| Crystal | Space group | System | Theory | Remark | Isotropic ¹⁷O hyperfine coupling a [MHz] | Axial ¹⁷O hyperfine coupling b (A∥ = a + 2b) [MHz] |
|---|---|---|---|---|---|---|
| InGaZnO4 | P2/m | Fe on Ga's site, Ga and Zn ordered in rows, charge 0, spin 5/2, about Cs symmetry, nucleus: O with 1 Fe at 1.97 Å and 3 In at 2.20 to 2.23 Å, 1.97 Å from the atom with the most spin | r2SCAN on HSE06 geometries | in a test radical the isotropic part was over 25% off the all-electron value | -14.7 | -2.26 |